Crystal  Symmetry  Method  Electronic density of states near the Fermi level (within about 0.2 eV) [states/eV per atom]  G_H [GPa]  VRH-averaged elastic modulus E [GPa]  C11 [GPa]  C12 [GPa]  C13 [GPa]
Mo5W2Ta  No. 139  DFT-PBEsol  0.490  127.1  331.4  448.0  223.9  175.3